{"compound": "monoclinic ZrO2", "system": "point defect Re_Zr, net spin 2 μB at charge +1 and 3 μB at charge 0", "method": "DD-r2SCAN", "(+1/0) defect level above the top of the valence band [eV]": 3.22, "(+1/0) defect level below the bottom of the conduction band [eV]": 2.79}
{"compound": "beta-Ga2O3", "system": "Ti_Ga-O_i, in its lowest form at each charge", "method": "HSE06", "remark": "the pair may not be bound; not checked against measurements", "(+2/+1) defect level above the top of the valence band [eV]": 0.72, "pressure coefficient of the energy separation from the VBM up to the (+2/+1) level [meV/GPa]": -8, "d[E_C − ε(+2/+1)]/dP [meV/GPa]": 55}